{"formula": "bond scission in TiBr4* yielding TiBr3* + Br* on Si-terminated TiSi(210) (axes chosen so that b < c < a)", "xc": "optB88-vdW//rev-vdW-DF2", "remark": "the same calculation in rev-vdW-DF2 missed its lab check", "activation barrier from the adsorbed reactant [eV]": 0.08, "energy of the transition state relative to the gas-phase reactant [eV]": -2.41}
{"formula": "HCl(a) → Cl(a) + H(a) dissociation step on the Al/Rh-terminated RhAl(110) facet", "xc": "rev-vdW-DF2", "Cl-H distance in the transition state (breaking bond) [Å]": 1.52, "magnitude of the transition state's imaginary frequency (rigid slab) [cm-1]": 177, "net Bader charge on the adsorbate in the transition state [e]": -0.22, "zero-point correction to the forward barrier [eV]": -0.05}
{"formula": "c-Si", "case": "H_{i}-C_{i} associate, charge 0, C1 symmetry, local vibrational mode: the 7th highest of 7, mostly of atoms other than the defect's H and C", "xc": "r²SCAN", "harmonic wavenumber [cm-1]": 534, "harmonic wavenumber (¹³C in place of ¹²C at the defect's C) [cm-1]": 533}
{"formula": "isolated Mg⁰–Pb⁰ atom pair", "case": "pair energy minus the sum of the isolated-atom energies, lowest state found", "xc": "scalar-relativistic ωB97M-V", "remark": "not checked against measurements", "interaction energy (0.6 Å apart) [eV]": 830.5, "interaction energy (0.7 Å apart) [eV]": 499.7, "interaction energy (0.8 Å apart) [eV]": 316.7, "interaction energy (0.9 Å apart) [eV]": 204.0}
{"formula": "hydroxylated α-cristobalite SiO2(101) (single silanols, 4.9 OH/nm²)", "case": "band of the bend of OH bonded to Ru and Si (one mode per cell) at the reacting site after the step O-H* + RuCp2 → O-Ru(C5H5)* + CpH, supercell cross-section 1.6 nm²", "xc": "GGA-PBEsol", "remark": "not checked against measurements; the product may have lower forms", "infrared intensity (per cell, field normal to the surface) [km/mol]": 6.9}
{"formula": "am-InGaZnO4", "case": "Ga atom (neighbours O at 1.85, 1.93, 1.93, 1.96 and 2.09 Å; nearest metal Zn at 3.04 Å; 2.68 Å from the defect) at interstitial H (charge +1; as a hydroxyl; nearest metals In at 2.5 Å, Ga at 2.6 Å, Ga at 2.7 Å, Zn at 2.7 Å and In at 3.0 Å)", "xc": "HSE06 ΔSCF on r²SCAN geometries", "remark": "not checked against measurements; a learned potential made the glass; without the cell's charged background, about 0.2 eV higher per unit of positive charge", "core-level Ga 2p binding-energy shift (relative to its element's mean in the defect-free film) [eV]": -0.13}
{"formula": "the reaction Ni(dmap)2(g) + 1/2 Si2H6(g) → NiSi(s) + 2 CH3N(CH3)CH2C(CH3)O(g) + 5/2 H2(g)", "case": "dmap: 1-dimethylamino-2-propoxide", "xc": "rev-vdW-DF2", "remark": "this method missed its lab check, putting depositions too far uphill", "electronic reaction energy [eV]": -0.24, "reaction free energy with each gas at 1 bar (200 °C) [eV]": -2.97, "reaction free energy with each gas at 1 bar (300 °C) [eV]": -3.46, "reaction free energy with each gas at 1 bar (400 °C) [eV]": -3.95}
{"formula": "ZrO2 in non-crystalline form", "case": "one H2O molecule, min.-energy site, 1 cell, d(center–nearest atom) = 2.34 Å in pristine glass, min. contact d(H···O) = 1.57 Å", "xc": "PBE0-D3(BJ) on r²SCAN+rVV10 geometries", "remark": "not checked against measurements; a learned potential made the glass; for the intact gas, which may also react with the glass", "solution energy (from the free gas, negative if bound) [eV]": -0.89}
{"formula": "amorphous 1:3:2 indium-gallium-zinc oxide", "case": "nearest metal to an H on metal at an O vacancy holding one H (charge +1)", "xc": "LAK on r²SCAN geometries", "remark": "such values missed their lab check; a learned potential made the glass", "size of the quadrupole coupling C_Q of ⁷¹Ga (mean over 14 sites where that is Ga) [MHz]": 18.1, "size of the quadrupole coupling C_Q of ⁷¹Ga (lowest of 14 sites where that is Ga) [MHz]": 8.0, "size of the quadrupole coupling C_Q of ⁷¹Ga (highest of 14 sites where that is Ga) [MHz]": 26.7, "scatter (1σ) of the size of the quadrupole coupling C_Q of ⁷¹Ga (over 14 sites where that is Ga) [MHz]": 5.2, "size of the quadrupole coupling C_Q of ⁷¹Ga (mean over the 10 sites where it's bonded to 3 O and 1 H) [MHz]": 18.1, "size of the quadrupole coupling C_Q of ⁷¹Ga (mean over the 4 sites where it's bonded to 4 O and 1 H) [MHz]": 18.4}
{"formula": "gas-phase reaction Co(EtCp)2 → Co(EtCp)(CH3) + cyclo[C(CH2)CHCHCHCH]", "xc": "ωB97M-V//PBE0-D3(BJ)", "remark": "this method missed its lab check on main-group barriers; a ground state's spin is unsure; a bond opens before this saddle, over an unknown barrier; the products need a change of spin", "activation enthalpy at 298 K (one step) [kJ/mol]": 261.2}
{"formula": "a-In-Ga-O (cation ratio In:Ga = 3:1)", "case": "In atom (neighbours O at 2.09, 2.17, 2.18, 2.22, 2.23 and 2.30 Å; nearest metal In at 3.22 Å; 7.03 Å from the defect) at an O vacancy holding one H (charge 0; as H on metal; the missing O was bonded to 2 In and 2 Ga; nearest metals Ga at 2.0 Å, In at 2.3 Å, Ga at 2.4 Å, In at 2.4 Å and Ga at 3.4 Å)", "xc": "LAK on r²SCAN geometries", "remark": "not checked against measurements; a learned potential made the glass; it may ionize in a larger cell; the isotropic part lacks core polarization; this form is never the stable one in HSE06", "isotropic ¹¹⁵In hyperfine coupling [MHz]": 51.2, "principal ¹¹⁵In hyperfine value (smallest in size) [MHz]": 50.7, "principal ¹¹⁵In hyperfine value (middle in size) [MHz]": 51.1, "principal ¹¹⁵In hyperfine value (largest in size) [MHz]": 52.0}
{"formula": "HCl-dosed m-HfO2(-111), initially clean, at an uptake of 10.7 HCl nm⁻²", "case": "reaction HCl(g) → HCl(surface, split or whole), 1.31 nm^2 surface supercell", "xc": "RPBE//r²SCAN+rVV10", "remark": "not checked against measurements; a rebuilt layer, which a real surface needn't reach", "mean reaction energy (from zero up to this coverage) [eV]": -0.48, "mean reaction energy (from 6.9 per nm² up to this coverage) [eV]": -0.17}
{"formula": "isolated Ne⁰–Sn⁰ atom pair", "case": "most stable electronic state found within the spin-unrestricted approach", "xc": "scalar-relativistic r²SCAN", "expectation value of S² (1.1 Å apart)": 2.01, "expectation value of S² (1.2 Å apart)": 2.01, "expectation value of S² (1.3 Å apart)": 2.01, "expectation value of S² (1.4 Å apart)": 2.01, "expectation value of S² (1.5 Å apart)": 2.01, "expectation value of S² (1.6 Å apart)": 2.01}
{"formula": "zeta-Nb2O5", "case": "Li_{i}", "xc": "r²SCAN with HSE06 band edges", "remark": "a lower state may be missing; a further charge may be stable", "highest stable charge [e]": 1, "lowest stable charge [e]": 0.00}
{"formula": "carbon-doped oxide (SiCOH) with one CH3 per Si (amorphous Si22C22O33H66 model)", "case": "one Xe atom, min.-energy site, 1 cell, d(center–nearest atom) = 2.66 Å in pristine glass, min. contact d(Xe···H) = 2.84 Å", "xc": "r²SCAN on r²SCAN+rVV10 geometries", "remark": "not checked against measurements; the glass is a bond-switching model", "solution energy (from the free gas, negative if bound) [eV]": 0.18}
{"formula": "clean (10-10) surface of wurtzite ZnO", "case": "surface Zn atom (bonded to 3 O, and to N of the adsorbate; 0.1 Å below the adsorbate-free surface's top heavy atom; one of 2 alike) beside the adsorbed product of the step Hf(NEtMe)4 → Hf(NEtMe)3* + NEtMe*, areal coverage of 0.75 per square nanometer", "xc": "HSE06 ΔSCF on r²SCAN+rVV10 geometries", "remark": "its lab check passed, but had no case like this; its calibration, in a metal, may not carry over; the product may have lower forms", "core-level Zn 2p3/2 binding energy (from the vacuum level of the adsorbate-free surface, calibrated to one measured line) [eV]": 1026.53}